We ran r2SCAN+rVV10 on a neutral vacancy on the Sb sublattice (VSb) (next to 2 Al and 2 Ga) in Ga₄Al₃Sb₇ (R3) (28-atom cell, from the pure elements) (remark: doubtful: it includes the strain energy of another functional's geometry) and found that its E_form is 3.72 eV.